Calculated properties

cubic CmPt2 (Fd-3m, #227) by r²SCAN => states at the Fermi level per eV per atom of its element (Cm 6d) 0.34, states at the Fermi level per eV per atom of its element (Cm 5f) 0.097, states at the Fermi level per eV per atom of its element (Pt 5d) 0.19
tetragonal InNi4La2As3 (P-4m2, #115) by r²SCAN => states at the Fermi level per eV per atom of its element (La 5d) 0.45, states at the Fermi level per eV per atom of its element (La 4f) 0.093, states at the Fermi level per eV per atom of its element (Ni 3d) 0.57, states at the Fermi level per eV per atom of its element (In 5s) 0.082, states at the Fermi level per eV per atom of its element (In 5p) 0.30, states at the Fermi level per eV per atom of its element (As 4s) 0.028
tetragonal Ru2Hf3 (P4/mmm, #123) by r²SCAN => states at the Fermi level per eV per atom of its element (Hf 5d) 0.53, states at the Fermi level per eV per atom of its element (Ru 4d) 0.17
orthorhombic Co2TiZr (Cmcm, #63) by r²SCAN => states at the Fermi level per eV per atom of its element (Zr 4d) 0.63, states at the Fermi level per eV per atom of its element (Ti 3d) 0.76, states at the Fermi level per eV per atom of its element (Co 3d) 0.19
tetragonal Pt2Nb5Ti (P-4m2, #115) by r²SCAN => states at the Fermi level per eV per atom of its element (Ti 3d) 0.49, states at the Fermi level per eV per atom of its element (Nb 4d) 0.93, states at the Fermi level per eV per atom of its element (Pt 5d) 0.43
orthorhombic Ca6Si2Bi (Immm, #71) by r²SCAN => states at the Fermi level per eV per atom of its element (Ca 3d) 0.33, states at the Fermi level per eV per atom of its element (Si 3p) 0.23, states at the Fermi level per eV per atom of its element (Bi 6s) 0.001, states at the Fermi level per eV per atom of its element (Bi 6p) 0.029
tetragonal GaZn2Ti9 (P4/mmm, #123) by r²SCAN => states at the Fermi level per eV per atom of its element (Ti 3d) 1.00, states at the Fermi level per eV per atom of its element (Zn 3d) 0.019, states at the Fermi level per eV per atom of its element (Ga 4s) 0.007, states at the Fermi level per eV per atom of its element (Ga 4p) 0.094
B2 RhY by r²SCAN => states at the Fermi level per eV per atom of its element (Y 4d) 0.31, states at the Fermi level per eV per atom of its element (Rh 4d) 0.42
La3Ga (Pm-3m) by r²SCAN => states at the Fermi level per eV per atom of its element (La 5d) 1.39, states at the Fermi level per eV per atom of its element (La 4f) 0.17, states at the Fermi level per eV per atom of its element (Ga 4s) 0.009, states at the Fermi level per eV per atom of its element (Ga 4p) 0.73
tetragonal BiSn4Pd15 (P4/mmm, #123) by r²SCAN => states at the Fermi level per eV per atom of its element (Pd 4d) 0.13, states at the Fermi level per eV per atom of its element (Sn 5s) 0.021, states at the Fermi level per eV per atom of its element (Sn 5p) 0.17, states at the Fermi level per eV per atom of its element (Bi 6s) 0.053, states at the Fermi level per eV per atom of its element (Bi 6p) 0.43
Mn2RhCu (Pmm2) by r²SCAN => states at the Fermi level per eV per atom of its element (Mn 3d) 0.26, states at the Fermi level per eV per atom of its element (Rh 4d) 0.48, states at the Fermi level per eV per atom of its element (Cu 3d) 0.096
tetragonal Pt5GeSb (P4/mmm, #123) by r²SCAN => states at the Fermi level per eV per atom of its element (Pt 5d) 0.47, states at the Fermi level per eV per atom of its element (Ge 4s) 0.19, states at the Fermi level per eV per atom of its element (Ge 4p) 0.47, states at the Fermi level per eV per atom of its element (Sb 5s) 0.16, states at the Fermi level per eV per atom of its element (Sb 5p) 0.13
tetragonal Zr2CN (P4/mmm, #123) by r²SCAN => states at the Fermi level per eV per atom of its element (Zr 4d) 0.33, states at the Fermi level per eV per atom of its element (C 2p) 0.14, states at the Fermi level per eV per atom of its element (N 2p) 0.096
trigonal InVTiC (P-3m1, #164) by r²SCAN => states at the Fermi level per eV per atom of its element (Ti 3d) 0.52, states at the Fermi level per eV per atom of its element (V 3d) 1.23, states at the Fermi level per eV per atom of its element (In 5s) 0.018, states at the Fermi level per eV per atom of its element (In 5p) 0.16, states at the Fermi level per eV per atom of its element (C 2p) 0.039
monoclinic BiPt2BaAs (P2_1/m, #11) by r²SCAN => states at the Fermi level per eV per atom of its element (Ba 5d) 0.38, states at the Fermi level per eV per atom of its element (Pt 5d) 0.57, states at the Fermi level per eV per atom of its element (Bi 6s) 0.048, states at the Fermi level per eV per atom of its element (Bi 6p) 0.60, states at the Fermi level per eV per atom of its element (As 4s) 0.040, states at the Fermi level per eV per atom of its element (As 4p) 0.88
hexagonal V2Nb3Ge3 (P6_3/mcm, #193) by r²SCAN => states at the Fermi level per eV per atom of its element (Nb 4d) 0.95, states at the Fermi level per eV per atom of its element (V 3d) 0.71, states at the Fermi level per eV per atom of its element (Ge 4s) 0.010, states at the Fermi level per eV per atom of its element (Ge 4p) 0.071
hexagonal Pt6Pd2LaCaB2 (P6/mmm, #191) by r²SCAN => states at the Fermi level per eV per atom of its element (Ca 3d) 0.093, states at the Fermi level per eV per atom of its element (La 5d) 0.19, states at the Fermi level per eV per atom of its element (La 4f) 0.036, states at the Fermi level per eV per atom of its element (Pd 4d) 0.18, states at the Fermi level per eV per atom of its element (Pt 5d) 0.19, states at the Fermi level per eV per atom of its element (B 2p) 0.14
trigonal Be2Co3Si (P-3m1, #164) by r²SCAN => states at the Fermi level per eV per atom of its element (Co 3d) 0.37, states at the Fermi level per eV per atom of its element (Si 3p) 0.073
monoclinic Ir2Rh4Fe3 (C2/m, #12) by r²SCAN => states at the Fermi level per eV per atom of its element (Fe 3d) 0.73, states at the Fermi level per eV per atom of its element (Rh 4d) 0.97, states at the Fermi level per eV per atom of its element (Ir 5d) 0.87
Y3P2Te (P63/mmc) by r2SCAN+rVV10 => states at the Fermi level per eV per atom of its element (Y 4d) 0.40, states at the Fermi level per eV per atom of its element (P 3p) 0.037, states at the Fermi level per eV per atom of its element (Te 5s) 0.003, states at the Fermi level per eV per atom of its element (Te 5p) 0.037
tetragonal AlSrBa (I4mm, #107) by r²SCAN => states at the Fermi level per eV per atom of its element (Ba 5d) 0.64, states at the Fermi level per eV per atom of its element (Sr 4d) 0.43, states at the Fermi level per eV per atom of its element (Al 3p) 0.64
orthorhombic In2Cu3Pt3 (Pmmm, #47) by r²SCAN => states at the Fermi level per eV per atom of its element (Pt 5d) 0.20, states at the Fermi level per eV per atom of its element (Cu 3d) 0.11, states at the Fermi level per eV per atom of its element (In 5s) 0.042, states at the Fermi level per eV per atom of its element (In 5p) 0.29
Sr2Ni3 (Cmce) by r²SCAN => states at the Fermi level per eV per atom of its element (Sr 4d) 0.21, states at the Fermi level per eV per atom of its element (Ni 3d) 0.57
monoclinic IrCu2O5 (C2/c, #15) by r²SCAN => states at the Fermi level per eV per atom of its element (Cu 3d) 0.47, states at the Fermi level per eV per atom of its element (Ir 5d) 0.78, states at the Fermi level per eV per atom of its element (O 2p) 0.29
hexagonal WSr3N3 (P6_3/m, #176) by r²SCAN => states at the Fermi level per eV per atom of its element (Sr 4d) 0.19, states at the Fermi level per eV per atom of its element (W 5d) 0.053, states at the Fermi level per eV per atom of its element (N 2p) 0.020
orthorhombic BiZnTi4 (Cmmm, #65) by r²SCAN => states at the Fermi level per eV per atom of its element (Ti 3d) 0.65, states at the Fermi level per eV per atom of its element (Zn 3d) 0.011, states at the Fermi level per eV per atom of its element (Bi 6s) 0.007, states at the Fermi level per eV per atom of its element (Bi 6p) 0.051
orthorhombic Bi14Rh3 (Fddd, #70) by r2SCAN+rVV10 => states at the Fermi level per eV per atom of its element (Rh 4d) 0.44, states at the Fermi level per eV per atom of its element (Bi 6s) 0.038, states at the Fermi level per eV per atom of its element (Bi 6p) 0.37
type-I clathrate Ga3Ba4Si20 by r²SCAN => states at the Fermi level per eV per atom of its element (Ba 5d) 0.99, states at the Fermi level per eV per atom of its element (Ga 4s) 0.066, states at the Fermi level per eV per atom of its element (Ga 4p) 0.28, states at the Fermi level per eV per atom of its element (Si 3p) 0.42
monoclinic Co2Zr3Hf2 (C2/m, #12) by r²SCAN => states at the Fermi level per eV per atom of its element (Hf 5d) 1.15, states at the Fermi level per eV per atom of its element (Zr 4d) 0.78, states at the Fermi level per eV per atom of its element (Co 3d) 0.53
Sc4PdGa2Al (R-3m) by r²SCAN => states at the Fermi level per eV per atom of its element (Sc 3d) 0.68, states at the Fermi level per eV per atom of its element (Pd 4d) 0.31, states at the Fermi level per eV per atom of its element (Ga 4s) 0.031, states at the Fermi level per eV per atom of its element (Ga 4p) 0.19, states at the Fermi level per eV per atom of its element (Al 3p) 0.29
cubic Zn6AuPtBa2 (Fm-3m, #225) by r²SCAN => states at the Fermi level per eV per atom of its element (Ba 5d) 1.78, states at the Fermi level per eV per atom of its element (Pt 5d) 0.26, states at the Fermi level per eV per atom of its element (Au 5d) 0.078, states at the Fermi level per eV per atom of its element (Zn 3d) 0.008
orthorhombic Y4CBiSb (Cmcm, #63) by r2SCAN+rVV10 => states at the Fermi level per eV per atom of its element (Y 4d) 1.10, states at the Fermi level per eV per atom of its element (C 2p) 0.13, states at the Fermi level per eV per atom of its element (Bi 6s) 0.010, states at the Fermi level per eV per atom of its element (Bi 6p) 0.085, states at the Fermi level per eV per atom of its element (Sb 5s) 0.010, states at the Fermi level per eV per atom of its element (Sb 5p) 0.086